tetragonal La<sub>8</sub>NiIr<sub>5</sub> in I-4 | r2SCAN | mean Bader basin volume (La) 22.6 Å³ | mean Bader basin volume (Ni) 25.8 Å³ | mean Bader basin volume (Ir) 31.1 Å³
Pb2InGaS5 in Cmc21 | r2SCAN | mean Bader basin volume (Pb) 24.4 Å³ | mean Bader basin volume (In) 15.2 Å³ | mean Bader basin volume (Ga) 12.3 Å³ | mean Bader basin volume (S) 27.1 Å³
hexagonal Ti<sub>3</sub>Ni<sub>2</sub>Al<sub>3</sub> in P-62m | r2SCAN | mean Bader basin volume (Ti) 10.7 Å³ | mean Bader basin volume (Ni) 18.7 Å³ | mean Bader basin volume (Al) 16.1 Å³
trigonal PdIr<sub>2</sub>F<sub>9</sub> in P321 | r2SCAN | mean Bader basin volume (Pd) 16.4 Å³ | mean Bader basin volume (Ir) 12.8 Å³ | mean Bader basin volume (F) 13.4 Å³